Simulation summary

V4GeAsN2 (#187) / DFT (r2SCAN) / hyperbolic bandwidth 0.00 eV / average interband ε₂ between 800 and 2500 nm 42
Dy2CoGa8 (P4/mmm) / DFT (r2SCAN) / hyperbolic bandwidth 0.00 eV / average interband ε₂ between 800 and 2500 nm 37
Sc-Cu-Al compound Sc2CuAl (#38) / DFT (r2SCAN) / hyperbolic bandwidth 0.00 eV / average interband ε₂ between 800 and 2500 nm 38
Ag5F6 (silver fluoride) (#12) / DFT (r2SCAN) / hyperbolic bandwidth 1.26 eV / average interband ε₂ between 800 and 2500 nm 1.9
Ba2SrPt7B2 (R-3m) / DFT (r2SCAN) / hyperbolic bandwidth 0.00 eV / average interband ε₂ between 800 and 2500 nm 39
BaSrZn2 (P4/mmm) / DFT (r2SCAN) / hyperbolic bandwidth 0.00 eV / average interband ε₂ between 800 and 2500 nm 30
Y-Pb compound YPb2 (#63) / DFT (r2SCAN) / hyperbolic bandwidth 0.00 eV / average interband ε₂ between 800 and 2500 nm 41
CaLa4Y3Te8 (calcium lanthanum yttrium telluride) (#166) / r²SCAN+rVV10 / hyperbolic bandwidth 0.00 eV / average interband ε₂ between 800 and 2500 nm 3.7
Sc-Au-Ga compound Sc3Au2Ga (#123) / DFT (r2SCAN) / hyperbolic bandwidth 0.00 eV / average interband ε₂ between 800 and 2500 nm 31
Fe-Ir-Al compound FeIrAl2 (#123) / DFT (r2SCAN) / hyperbolic bandwidth 0.00 eV / average interband ε₂ between 800 and 2500 nm 27
K2Au3 (Immm) / DFT (r2SCAN) / hyperbolic bandwidth 0.62 eV / average interband ε₂ between 800 and 2500 nm 7.0
La-Mg-Ni-Pt compound La2Mg4NiPt (#38) / DFT (r2SCAN) / hyperbolic bandwidth 0.00 eV / average interband ε₂ between 800 and 2500 nm 35
CuInGa2 (Cmcm) / DFT (r2SCAN) / hyperbolic bandwidth 0.00 eV / average interband ε₂ between 800 and 2500 nm 81
Mg-Rh-Bi compound Mg2RhBi5 (#63) / r²SCAN+rVV10 / hyperbolic bandwidth 0.00 eV / average interband ε₂ between 800 and 2500 nm 47
Sc4Se2S (Cmmm) / DFT (r2SCAN) / hyperbolic bandwidth 0.00 eV / average interband ε₂ between 800 and 2500 nm 31
Yb-Pt-Ga compound YbPtGa (#62) / DFT (r2SCAN) / hyperbolic bandwidth 0.00 eV / average interband ε₂ between 800 and 2500 nm 49
Rh3Sb (rhodium antimonide) (#194) / DFT (r2SCAN) / hyperbolic bandwidth 0.00 eV / average interband ε₂ between 800 and 2500 nm 42
CaCo2B2N (#139) / DFT (r2SCAN) / hyperbolic bandwidth 0.00 eV / average interband ε₂ between 800 and 2500 nm 24
Ac2MnScO6 (P4/mmm) / r²SCAN+U / hyperbolic bandwidth 0.38 eV / average interband ε₂ between 800 and 2500 nm 1.4
Mg-Pt-Ag compound Mg3Pt2Ag (#123) / DFT (r2SCAN) / hyperbolic bandwidth 0.00 eV / average interband ε₂ between 800 and 2500 nm 34
VW3Mo2 (Cmmm) / DFT (r2SCAN) / hyperbolic bandwidth 0.00 eV / average interband ε₂ between 800 and 2500 nm 33
Mg-Ir-Al compound Mg2Ir2Al (#127) / DFT (r2SCAN) / hyperbolic bandwidth 0.46 eV / average interband ε₂ between 800 and 2500 nm 4.9
Ca2Ir2In3Ge (calcium iridium indium germanide) (#8) / DFT (r2SCAN) / hyperbolic bandwidth 0.00 eV / average interband ε₂ between 800 and 2500 nm 29
Sc-Cu-Zn compound ScCu4Zn2 (#139) / DFT (r2SCAN) / hyperbolic bandwidth 0.00 eV / average interband ε₂ between 800 and 2500 nm 39